First-principles data

| Compound | Method | Remark | Result |
|---|---|---|---|
| Te-Sb-Sn-Ge glass (25 at.% Sb, 13 at.% Sn and 11 at.% Ge, balance Te) | r²SCAN with HSE06's shift | a learned potential made the glass | real part of the refractive index at 1550 nm 5.081 |
| hafnium silicon aluminum oxide glass (Hf$_{0.51}$Si$_{0.38}$Al$_{0.11}$O$_{1.945}$) | r²SCAN+rVV10 | a learned potential made the glass | density ρ 5.998 g/cm³; tensile modulus 103 GPa; avg. CN of cations 5.11; average nearest-neighbor bond length 1.929 Å; E$_{form}$ -3.34 eV atom⁻¹ |
| gallium tin zinc oxide glass (Ga$_{0.58}$Sn$_{0.34}$Zn$_{0.08}$O$_{1.63}$) | r²SCAN with HSE06's shift | a learned potential made the glass | real part of the refractive index at 633 nm 1.975 |
| zirconium hafnium aluminum yttrium oxide glass (Zr$_{0.36}$Hf$_{0.26}$Al$_{0.23}$Y$_{0.15}$O$_{1.81}$) | DFT (r2SCAN) | a learned potential made the glass | ε$_{s}$ 17.0 |
| amorphous Ge38Te46S16 | r²SCAN with HSE06's shift | a learned potential made the glass; this method failed a lab check: Tauc gap, between like materials | theoretical E$_{Tauc}$ 0.592 eV |
| Si$_{29.3}$Al$_{12}$O$_{22.9}$N$_{35.8}$ glass | r²SCAN with HSE06's shift | a learned potential made the glass | theoretical E$_{Tauc}$ 4.87 eV; real part of the refractive index at 633 nm 1.869 |
| amorphous Fe59Si18P16Ta7 | DFT (r2SCAN) | a learned potential made the glass | density ρ 7.580 g/cm³; average CN 11.6; average nearest-neighbor bond length 2.567 Å; E$_{form}$ -0.177 eV atom⁻¹ |
| amorphous Ge44Ga19Te37 | r²SCAN with HSE06's shift | a learned potential made the glass; this method failed a lab check: Tauc gap, between like materials | theoretical E$_{Tauc}$ 0.673 eV |
| amorphous Zn41Ge30Sn29 oxide | DFT (r2SCAN) | a learned potential made the glass | ε$_{s}$ 12.7 |
| Ge-Se-As-Sb glass (31 at.% Se, 15 at.% As and 12 at.% Sb, balance Ge) | r²SCAN with HSE06's shift | a learned potential made the glass | real part of the refractive index at 1550 nm 4.193 |
| Si:H glass (42 at.% H, ρ = 2.048 g/cm³) | DFT (r2SCAN) | a learned potential made the glass | ε$_{s}$ 11.9 |
| Si$_{32.3}$Al$_{8.6}$O$_{22.5}$N$_{36.7}$ glass | r²SCAN with HSE06's shift | a learned potential made the glass | theoretical E$_{Tauc}$ 4.96 eV; real part of the refractive index at 633 nm 1.854 |
| amorphous Zr71Al29 oxide | r²SCAN+rVV10 | a learned potential made the glass | density ρ 4.943 g/cm³; tensile modulus 134 GPa; avg. CN of cations 5.96; average nearest-neighbor bond length 2.058 Å; E$_{form}$ -3.53 eV atom⁻¹ |
| amorphous In64Sn36 oxide | r²SCAN+rVV10 | a learned potential made the glass | density ρ 6.727 g/cm³; tensile modulus 119 GPa; avg. CN of cations 5.70; average nearest-neighbor bond length 2.122 Å; E$_{form}$ -1.77 eV atom⁻¹ |
| B$_{25}$Si$_{14.1}$O$_{51.1}$N$_{9.7}$ glass | DFT (r2SCAN) | a learned potential made the glass | ε$_{s}$ 4.07 |
| Si$_{31.2}$B$_{8.3}$O$_{32.1}$N$_{28.5}$ glass | r²SCAN+rVV10 | a learned potential made the glass | density ρ 2.583 g/cm³; tensile modulus 133 GPa; avg. CN of cations 3.78; average nearest-neighbor bond length 1.643 Å; E$_{form}$ -1.87 eV atom⁻¹ |
| zirconium lanthanum aluminum oxide glass (Zr$_{0.46}$La$_{0.28}$Al$_{0.26}$O$_{1.73}$) | r²SCAN with HSE06's shift | a learned potential made the glass | theoretical E$_{Tauc}$ 5.33 eV; real part of the refractive index at 633 nm 2.023 |
| S-Ge glass (16 at.% Ge, balance S) | hybrid DFT (HSE06) | a learned potential made the glass | theoretical E$_{g}$ (without band tails) 3.28 eV |
| glassy Co-P-Hf (16 at.% P and 7 at.% Hf, balance Co) | DFT (r2SCAN) | a learned potential made the glass | density ρ 9.040 g/cm³; average CN 12.1; average nearest-neighbor bond length 2.533 Å; E$_{form}$ -0.158 eV atom⁻¹ |
| amorphous Sn79W13Ga8 oxide | r²SCAN+rVV10 | a learned potential made the glass | density ρ 6.400 g/cm³; tensile modulus 105 GPa; avg. CN of cations 5.64; average nearest-neighbor bond length 2.028 Å; E$_{form}$ -1.82 eV atom⁻¹ |
| tin gallium hafnium oxide glass (Sn$_{0.7}$Ga$_{0.16}$Hf$_{0.14}$O$_{1.92}$) | r²SCAN+rVV10 | a learned potential made the glass | density ρ 6.831 g/cm³; tensile modulus 134 GPa; avg. CN of cations 5.77; average nearest-neighbor bond length 2.051 Å; E$_{form}$ -2.05 eV atom⁻¹ |
| amorphous Ta71Al29 oxide | r²SCAN+rVV10 | a learned potential made the glass | density ρ 6.603 g/cm³; tensile modulus 98.4 GPa; avg. CN of cations 5.20; average nearest-neighbor bond length 1.914 Å; E$_{form}$ -3.06 eV atom⁻¹ |
| amorphous As20Ge9Se40Te31 | r²SCAN with HSE06's shift | a learned potential made the glass; this method failed a lab check: Tauc gap, between like materials | theoretical E$_{Tauc}$ 1.10 eV |
| Te-Se-Ge-Si glass (22.4 at.% Se, 21 at.% Ge and 9 at.% Si, balance Te) | hybrid DFT (HSE06) | a learned potential made the glass | theoretical E$_{g}$ (without band tails) 1.51 eV |